We ran DD-r2SCAN on B_C in 3C-SiC (F-43m, cubic) (total magnetic moment 2 μB for q = +1 and 1 μB for q = 0) and found that its configuration coordinate displacement ΔQ for the +1/0 transition is 0.80 amu^½ Å and its maximum ionic displacement between the +1 and 0 charge states is 0.08 Å.
We ran HSE on W_Hf in orthorhombic HfO2 (Pca21, orthorhombic) (total magnetic moment 2 μB for q = 0 and 3 μB for q = -1) and found that its configuration coordinate displacement ΔQ for the 0/-1 transition is 4.41 amu^½ Å and its maximum ionic displacement between the 0 and -1 charge states is 0.31 Å.